DFT results

crystal & space group & system & theory & remark & result \\
\hline
chromium thiophosphate (CrPS₄) & C2/m & 2D form, number of layers: 2 & rev-vdW-DF2 & - & mean nearest-neighbour distance 2.115 Å; vertical height h between the lowest and highest atoms 9.777 Å; mean layer spacing 6.114 Å \\
awaruite (Ni₃Fe) & - & (111) facet, 6.0 Å thick film & PBEsol & - & mean nearest-neighbour distance 2.436 Å; extent of the slab's atomic coordinates along the surface normal 3.986 Å; shortest interatomic contact 2.430 Å \\
hexagonal close-packed metallic lead(0001) slab & - & 17.9 Å thick film & PBE & - & mean nearest-neighbour distance 3.464 Å; extent of the slab's atomic coordinates along the surface normal 14.65 Å; shortest interatomic contact 3.455 Å \\
full-Heusler CrCo₂Si(110) slab & - & 3.9 Å thick film & PBEsol & - & mean nearest-neighbour distance 2.334 Å; extent of the slab's atomic coordinates along the surface normal 2.124 Å; shortest interatomic contact 2.326 Å \\
HfTeSe & - & sheet & PBE & - & mean nearest-neighbour distance 2.757 Å; vertical height h between the lowest and highest atoms 3.693 Å; cell length a 3.851 Å; length of lattice vector b 6.700 Å; avg. distance from Se to its 3 NNs 2.693 Å; avg. distance from Te to its 3 NNs 2.894 Å \\
Zr2Ti3N5 & C2/m & (100) surface, 18.0 Å film & PBE & - & mean nearest-neighbour distance 2.095 Å; extent of the slab's atomic coordinates along the surface normal 16.77 Å; shortest interatomic contact 1.910 Å \\
CrZnTe2 & R-3m & (11-20) surface, 3.9 Å film & PBEsol & not the ground state & mean nearest-neighbour distance 2.586 Å; extent of the slab's atomic coordinates along the surface normal 2.474 Å; shortest interatomic contact 2.562 Å \\
Ge₂Sb₂Se₅ & P3̄m1 & 2D form, number of layers: 2 & r²SCAN+rVV10 & - & mean nearest-neighbour distance 2.788 Å; vertical height h between the lowest and highest atoms 29.50 Å; mean layer spacing 16.19 Å \\
Bi4PO4Cl & C2/m & (010) surface, 7.8 Å film & PBE & - & mean nearest-neighbour distance 2.285 Å; extent of the slab's atomic coordinates along the surface normal 6.079 Å; shortest interatomic contact 2.091 Å \\
TiAuAg2 & P4/mmm & (110) surface, 4.8 Å film & PBEsol & - & mean nearest-neighbour distance 2.780 Å; extent of the slab's atomic coordinates along the surface normal 2.857 Å; shortest interatomic contact 2.761 Å \\
CoFe & Imma & (010) surface, 4.0 Å film & PBEsol & - & mean nearest-neighbour distance 2.327 Å; extent of the slab's atomic coordinates along the surface normal 2.060 Å; shortest interatomic contact 2.327 Å \\
Ga₂AlAsSb₂(010) slab & Imm2 & 8.5 Å thick film & PBEsol & - & mean nearest-neighbour distance 2.550 Å; extent of the slab's atomic coordinates along the surface normal 6.999 Å; shortest interatomic contact 2.444 Å \\